DFT results

* MoCo$_{3}$Al$_{2}$ in P4/mmm, (101) facet, 5.2 Å thin film: DFT-LDA D(E) averaged from about 0.2 eV below to about 0.2 eV above E$_{F}$ 0.857 states/eV per atom
* CuRhF$_{6}$ in P-31c, O on the F site, with 8.33% oxygen: GGA-PBEsol (remark: doubtful: the cells may be in different spin or electronic states, so their differences needn't come from the stated change) total magnetic moment per cell 3 μB, maximum local spin moment 0.767 μB